Benchmark for BaGe2As2 (P42mc)

Density. Experiment gives 5.37 g/cm³ (single crystal, measured density). Calculations give 5.34 g/cm³ with DFT-r2SCAN, 5.35 g/cm³ with DFT-HSE06 and 5.43 g/cm³ with r2SCAN+rVV10.